First-principles data

## Ba2PbV6O18 [C222]
vdW-DF2 results
remark: doubtful: it includes the strain energy of another functional's geometry
formation energy referenced to the C222 phases of BaV2O6 and PbV2O6: 1.173 meV atom⁻¹